Q: What does DFT-r2SCAN give for ordered PbS₀.₂Te₀.₈ (space group #139)?
A: The theoretical minimum direct band gap is 0.667 eV.

Task: estimate the DFT (LDA) result for copper iron selenide (space group #156) (+1.5% biaxial strain in the (0001) plane, other dimensions held).
Answer: magnetization M 0.9 μ_B/atom

Task: estimate the DFT-PBEsol result for Ga₃Al₃N₄As₂ (space group #25).
Answer: mean atomic volume 14 Å³/atom

Task: estimate the PBE+D3(BJ) result for HfTi4Se10 (space group P-3m1) (+1.2% biaxial strain in the (0001) plane).
Answer: a-axis length 3.576 Å, unit-cell parameter c 29.25 Å, crystallographic density Dx 5.945 g/cm^3, average nearest-neighbour interatomic distance 2.577 Å, shortest Ti–neighbor distance in the first coordination shell 2.560 Å and longest Ti bond length in the first coordination shell 2.562 Å

Q: What does AM05 give for KMgP (space group #129) (remark: without LO-TO splitting)?
A: The highest-frequency Γ mode without LO–TO splitting is 348 cm^-1.

Task: estimate the DFT-PBE result for MnCuInAl (space group #99).
Answer: magnetization M 0.7 μ_B/atom

Task: estimate the DFT-PBEsol result for Li4NH (space group I41/a) (+2% biaxial strain in the (100) plane, other dimensions held).
Answer: lowest zone-center optical phonon frequency (negative if imaginary) 179.0 cm^-1, mean high-frequency relative permittivity 5.310 and direction-averaged n(0) 2.304

Task: estimate the vdW-DF-cx result for CaH12O6Br2 (space group P321) (-1% uniaxial strain along [0001]).
Answer: directionally averaged hole effective mass (harmonic mean) 1.226 m_0

Task: estimate the DFT-r2SCAN result for SnS2 (space group Fd-3m).
Answer: mean atomic volume 24 Å³/atom

Task: estimate the revPBE result for Ge₃SSeTe (space group #8) (remark: doubtful).
Answer: directionally averaged hole effective mass (harmonic mean) 0.266 m_0

Q: What does HSE06@PBE give for H₂TaNbO₆ (space group #146)?
A: The theoretical bandgap energy is 4.3 eV.

Task: estimate the r2SCAN+rVV10 result for ordered RuGe₀.₅Si₀.₅ (space group #4) (remark: doubtful: the gap is so narrow that the bands may be inverted).
Answer: electron effective mass 1.26 m_0

Q: What does DFT-PBE give for V3GeTe5Se (space group Fmm2)?
A: The theoretical minimum direct band gap is 0.448 eV.

Q: What does rigid-ion Morse (force field) give for ordered Sn₀.₅Ge₀.₅O₂ (space group #65) (-1% biaxial strain in the (001) plane) (remark: without LO-TO splitting)?
A: The highest-frequency Γ mode without LO–TO splitting is 941 cm^-1.

Q: What does DFT-PBE give for ordered Cs₀.₇₅Rb₀.₂₅Cl (space group #65) (-1% biaxial strain in the (001) plane)?
A: The mean atomic volume is 35 Å³/atom.

Task: estimate the HSE06@PBE result for cesium hexafluorostannate (space group #164).
Answer: theoretical minimum direct band gap 7.912 eV